DFT results

Ba2SrNb2O8 (R-3m) by PBEsol (remark: doubtful: the cell and its end members may not have kept one structure) -> enthalpy of mixing ΔH_mix from the R-3m end members Ba3Nb2O8 and Sr3Nb2O8 15.90 meV/atom